DFT results

a constant relaxation time in r²SCAN with spin-orbit coupling gives Sr5Pb3 (I4/mcm) (temperature: 300) an undoped Seebeck coefficient at 300 K of -12 μV K⁻¹.